DFT results

Within PBEsol + transition-state theory with r2SCAN vibrations, titanium trialuminide (Al₃Ti) (space group I4/mmm) (Ti-rich by 0.2 at.%, D0_22 phase) (remark: the same calculation in r2SCAN missed its lab check on diffusion in compounds; a lower path may exist) is found to have a Arrhenius activation energy at 300 °C of the net-transport (not tracer) diffusivity of Al (along c) of 3.22 eV, a log10 of the net-transport (not tracer) diffusivity of Al in cm²/s at 100 °C (along c) of -44.6, a log10 of the net-transport (not tracer) diffusivity of Al in cm²/s at 300 °C (along c) of -29.4 and a log10 of the net-transport (not tracer) diffusivity of Al in cm²/s at 400 °C (along c) of -25.2. Within r2SCAN + transition-state theory with r2SCAN vibrations, tantalum trialuminide (Al₃Ta) (space group I4/mmm) (Al-rich by 0.2 at.%, D0_22 phase) (remark: this method missed its lab check on diffusion in compounds; a lower path may exist) is found to have a Arrhenius activation energy at 300 °C of the net-transport (not tracer) diffusivity of Al (along c) of 3.52 eV, a log10 of the net-transport (not tracer) diffusivity of Al in cm²/s at 100 °C (along c) of -47.7, a log10 of the net-transport (not tracer) diffusivity of Al in cm²/s at 300 °C (along c) of -31.0, a log10 of the net-transport (not tracer) diffusivity of Al in cm²/s at 400 °C (along c) of -26.4, a prefactor of the net-transport (not tracer) diffusivity of Al (along c) of 0.9 cm²/s and an activation volume of the net-transport (not tracer) diffusivity of Al (along c) of 1.31 atomic volumes. Within r2SCAN + transition-state theory with r2SCAN vibrations, Al2Ti (space group Cmmm) (stoichiometric crystal, with the a axis shorter than b) (remark: this method missed its lab check on diffusion in compounds; a lower path may exist) is found to have a Arrhenius activation energy at 300 °C of the net-transport (not tracer) diffusivity of Al (along a) of 2.92 eV, a log10 of the net-transport (not tracer) diffusivity of Al in cm²/s at 100 °C (along a) of -40.9, a log10 of the net-transport (not tracer) diffusivity of Al in cm²/s at 300 °C (along a) of -27.1, a log10 of the net-transport (not tracer) diffusivity of Al in cm²/s at 400 °C (along a) of -23.3, a prefactor of the net-transport (not tracer) diffusivity of Al (along a) of 0.03 cm²/s and an activation volume of the net-transport (not tracer) diffusivity of Al (along a) of 0.90 atomic volumes. Ni5Al3 (space group Cmmm) (stoichiometric crystal, with the a axis shorter than b) was studied in r2SCAN + transition-state theory with r2SCAN vibrations (remark: this method missed its lab check on diffusion in compounds; a lower path may exist), where its Arrhenius activation energy at 300 °C of the net-transport (not tracer) diffusivity of Al (along a) equals 3.82 eV, its log10 of the net-transport (not tracer) diffusivity of Al in cm²/s at 100 °C (along a) equals -51.7, its log10 of the net-transport (not tracer) diffusivity of Al in cm²/s at 300 °C (along a) equals -33.8, its log10 of the net-transport (not tracer) diffusivity of Al in cm²/s at 400 °C (along a) equals -28.8, its prefactor of the net-transport (not tracer) diffusivity of Al (along a) equals 0.6 cm²/s and its activation volume of the net-transport (not tracer) diffusivity of Al (along a) equals 0.94 atomic volumes.